First-principles data

Formula & Case & Method & Shortest adsorbate-surface H(ads)···S(surf) contact (non-bonded) [Å] & Largest Δd(Si-N) on adsorption [Å] \\
\hline
SiH2(NMe2)2 adsorbed on a free monolayer of MoS2 & molecular adsorbate, areal density 0.72 nm⁻² & r2SCAN+rVV10 & 2.92 & 0.016 \\